r2SCAN+rVV10 predicts that amorphous Zr0.5Ta0.28Nb0.22O2.25 (remark: a learned potential made the glass) has a density of 5.98 g/cm³.